Calculated properties

We ran GGA-PBE on the (100) facet of Cu3Sn [No. 59] (4.3 Å thick layer) and found that its mean distance to the nearest neighbour is 2.613 Å, its distance between the film's outermost nuclei is 2.704 Å and its shortest distance between two atoms is 2.546 Å.